DFT results

| crystal | space group | case | method | remark | isotropic hyperfine coupling constant of ⁶⁷Zn [MHz] | axial hyperfine parameter b(⁶⁷Zn) (where A∥ = a + 2b) [MHz] |
|---|---|---|---|---|---|---|
| wurtzite ZnO | P63mc | C on O's site, charge -1, spin 1/2, about C1 symmetry, nucleus: Zn with 1 C at 1.95 Å and 3 O at 1.99 to 2.03 Å, 1.95 Å from the atom with the most spin | r2SCAN on HSE06 geometries | the isotropic part lacks core polarization | 35.7 | 6.42 |